Calculated properties

According to RPBE ΔSCF on r2SCAN+rVV10 geometries, an O atom (bonded to 2 H, and to Ir of the surface) of intact adsorbed H2O on adsorbate-free Ir(111) (coverage 0.98 per nm²) has an E_B(O 1s) (E_F = 0, calibrated to one experimental line) of 533.09 eV. According to transition-state theory on r2SCAN+rVV10, the reaction RuO4 → RuO4* (between the inhibitors) at a full inhibitor layer of butylamine (bound by BuNH2 → C4H10N* + ½ H2; 6.1 per nm²) on clean copper (111) surface (1.48 nm² cell, gas at 10 Pa) (remark: not checked against measurements; from a constrained structure, not a true saddle; the adsorbed precursor is ionized, so this holds only at about one per cell; the top may be a constrained point on the way into the layer; with estimated vibrations) has a log10 of the net rate per site in s⁻¹ at 150 °C, ignoring competing reactions of -5.6, a log10 of the net rate per site in s⁻¹ at 250 °C, ignoring competing reactions of -4.5 and a log10 of the net rate per site in s⁻¹ at 350 °C, ignoring competing reactions of -3.6. According to r2SCAN+rVV10 with HSE06 band edges, interstitial B in α-GeTe (R3m) (remark: a lower state may be missing; such peaks were too low in GaN; this method missed its lab check on levels) has an emission peak energy for radiative electron capture in charge state 0 of 0.31 eV. According to r2SCAN-D4//ωB97X-D3(BJ), the gas-phase dissociative ionization e⁻ + SnMe3(NHtBu) → SnMe3⁺ + NHtBu + 2 e⁻ (remark: not checked against measurements) has a thermochemical onset at 0 K of 9.18 eV. According to DFT-r2SCAN, chlorine substituting for oxygen in amorphous Ga2O3 (at an O site originally bonded to Ga at 1.90 Å, Ga at 1.90 Å, Ga at 1.98 Å, Fermi level at the conduction band minimum, against ½Cl2 and ½O2) (remark: a learned potential made the glass; not checked against measurements; one site in one model) has an E_form, charge state +1 of 2.89 eV and an E_form, charge state -1 of 3.80 eV. At the DFT-PBEsol level, tetragonal (P42/nmc) Hf0.5Zr0.5O2 with Ge on 6.25% of the cation sites and uncompensated vacancies on 1.56% of the O sites (stress-free, one quasi-random Hf15Zr15Ge2O63 cell) (remark: not checked against measurements) shows an ε_∞ (mean) of 5.39. According to r2SCAN on r2SCAN+rVV10 geometries, a polar o-phase (Pca21) HfO2 (111) film with 3 layers of metal ions and vacuum on both sides (polar axis c, with 4 × (O replaced by 2 F) on each face per 45 Å² cell, faces named by its polarization as cut) (remark: not checked against measurements) has a polymorph energy of the bulk from which the slab was cut, measured from the monoclinic (P21/c) bulk of 61.7 meV per cation. According to HISS, interstitial oxygen in amorphous indium gallium zinc oxide (In:Ga:Zn = 3:2:1) (at a site where it rests at charge 0 as a peroxide ion, with O bonded to In at 2.12 Å, In at 2.18 Å, and O bonded to In at 2.19 Å, In at 2.25 Å, Fermi level at the conduction band minimum, against ½O2) (remark: a learned potential made the glass; not checked against measurements, and a related check on crystals missed; one site in one model) has an E_form, charge state 0 of 0.49 eV and an E_form, charge state -2 of -1.59 eV. According to DFT-r2SCAN, a Zn atom (bonded to 4 O; 3.89 Å from the defect) at an O vacancy holding two H (charge 0; as two H on metals; the missing O was bonded to 2 In and 1 Zn; nearest metals Zn at 1.9 Å, In at 2.0 Å, In at 2.1 Å, In at 3.1 Å and In at 3.4 Å) in indium zinc oxide (amorphous, 1 In per 1 Zn) (remark: not checked against measurements; a learned potential made the glass; includes a lasting rearrangement of the glass; with the core hole its sign may differ) has an initial-state Zn 1s core-level shift (CLS) from the mean Zn binding energy in the defect-free film of 0.22 eV and an initial-state contribution to the Zn 1s binding energy shift, referenced to the same atom with no defect present of 0.00 eV. According to r2SCAN-D4//ωB97X-D3(BJ), the gas-phase ion-pair formation e⁻ + SeMe(NHMe) → SeMe⁻ + NHMe⁺ (rearranged) + e⁻ (remark: not checked against measurements) has a thermochemical onset at 0 K of 6.56 eV. According to r2SCAN with HSE06 band edges, interstitial Al in zinc-blende BP (F-43m) (remark: a lower state may be missing; an unsure finite-size correction) has a (+3/+2) CTL above the VBM of 0.76 eV and a (+3/+2) CTL below the CBM of 1.20 eV. At the a collision-limit estimate on CCSD(T)//PBE0-D3(BJ) level, the gas-phase reaction SnH3(OiPr) → SnH2(OiPr) + H (remark: not checked against measurements) shows a log10(k∞,max/s⁻¹) at 200 °C of -17.7, a log10(k∞,max/s⁻¹) at 300 °C of -11.7 and a log10(k∞,max/s⁻¹) at 400 °C of -7.4. At the PBEsol with a finer k-mesh on r2SCAN+rVV10 geometries level, a shorted capacitor of polar (Pca21) Hf0.5Zr0.5O2 (001) between W(110) electrodes (8 cation planes thick, ordered alloy, at -2% biaxial strain, bcc W strained to fit the film, abrupt single-domain model, polarization counted from cubic fluorite) (remark: the same calculation in HSE06 missed its lab check) shows an electron Schottky barrier height with polarization pointing away from the interface of 1.41 eV, an n-type Schottky barrier with polarisation pointing towards the interface of 1.59 eV, a hole Schottky barrier height with polarization pointing away from the interface of 2.62 eV and a hole injection barrier at the electrode to which the polarization points of 2.45 eV. According to HSE06+rVV10 on r2SCAN+rVV10 geometries, one Sr atom on free-standing monolayer 1T-SnS2 with one S vacancy in the upper face (remark: not checked against measurements; a trap on the path costs more to leave; the highest hop lies on one face, not in the crossing) has an energy barrier for penetration through the sheet from above, measured from the landing site of 1.16 eV and an activation energy for passing through the sheet from below, starting from the landing site of 1.51 eV. According to optB88-vdW//r2SCAN+rVV10, the reaction Ru(C6H6)(chd) → C12H13Ru* + H* (by C-H scission; Ru(C6H6)(chd) = (benzene)(1,3-cyclohexadiene)ruthenium) at a full inhibitor layer of aniline (bound by aniline → C6H6N* + ½ H2; 1.9 per nm²), less one molecule per cell, on bare Ru(0001) (1.57 nm² cell) (remark: not checked against measurements) has a reaction energy with the products still adsorbed, referenced to the separated reactants of -2.23 eV. According to scalar-relativistic LDA, the nickel–xenon neutral-atom pair in isolation (lowest electronic state found, spin-unrestricted) (remark: unlike r2SCAN's) has a N_α − N_β at R = 0.4 Å of 2, a N_α − N_β at R = 0.6 Å of 0.00, a N_α − N_β at R = 2.2 Å of 0.00 and a N_α − N_β at R = 2.4 Å of 0.00.